Calculated properties

FeSi2 (P4/mmm), -2% uniaxial strain along [001]
functional: DFT-LDA
near-Fermi-level density of states (DOS, window half-width ≈ 0.2 eV): 0.368 states/eV per atom
Fermi-surface average of v_F: 2.274 10⁵ m/s
strain-induced change in total energy: 6.779 meV/atom
σ_uniaxial (tensile > 0): -9.500 GPa